First-principles data

PtSeS in P3m1, -1.5% (0001) biaxial strain by rev-vdW-DF2 → mean atomic volume 19.5 Å³ per atom